Calculated properties

amorphous InGaZnO4 of low density (5.53 g/cm³), O atom (bonded to 1 In, 1 Ga and 1 Zn; 2.51 Å from the defect) at interstitial H (charge +1; as a hydroxyl; nearest metals Zn at 2.4 Å, Ga at 2.6 Å, Ga at 2.6 Å, In at 3.1 Å and Zn at 3.2 Å) | r²SCAN (remark: such values missed their lab check; a learned potential made the glass) | ¹⁷O C_Q: -4.37 MHz | asymmetry η_Q of the quadrupole coupling tensor: 0.75